1. La2Ni8SiGe (Immm): r²SCAN+rVV10 heat of formation -0.5 eV per atom
2. Cu3In2FeS6 (C2): PBEsol (remark: not the ground state) heat of formation -0.4 eV per atom
3. Ba1 Pb2 Te3 (P-3m1, no. 164): PBEsol heat of formation -0.8 eV per atom
4. Pt3Sb (P63/mmc): r²SCAN+D3(BJ)+SOC heat of formation -0.1 eV per atom